{"formula": "NbPt12In3", "sg": "P4/mmm, No. 123", "xc": "r2SCAN meta-GGA", "real part of the dielectric function at 633 nm": 2.2, "absorptive part ε2 of the complex permittivity for 633 nm light": 43}
{"formula": "Co3Ir", "sg": "Pm-3m, No. 221", "xc": "r2SCAN meta-GGA", "real part of the dielectric function at 633 nm": -7.3, "absorptive part ε2 of the complex permittivity for 633 nm light": 28}
{"formula": "Ca2Rh4ZnSb3", "sg": "P-4m2, No. 115", "xc": "r2SCAN meta-GGA", "real part of the dielectric function at 633 nm": -4.6, "absorptive part ε2 of the complex permittivity for 633 nm light": 14}
{"formula": "EuSn2P2", "sg": "R-3m, No. 166", "xc": "r2SCAN+rVV10", "real part of the dielectric function at 633 nm": 13, "absorptive part ε2 of the complex permittivity for 633 nm light": 14}